Formula  Space group  Theory  Effective mass of electrons [m_0]
ordered Sc0.625Al0.375N  No. 71  PBEsol  0.25
K3RbCl4F4  Amm2  WC  1.56